[DFT (PBE)] Cu3TeS3Cl [R3m], biaxially strained by -2.4% in the (10-10) plane: strain energy = 7.389 meV/atom, average in-plane normal stress (+ tensile, − compressive) = -2.316 GPa
[hybrid DFT (HSE06)] GeSn5N8 [Pm], biaxially strained by +3% in the (001) plane (remark: doubtful: it includes the strain energy of another functional's geometry): strain energy = 24.07 meV/atom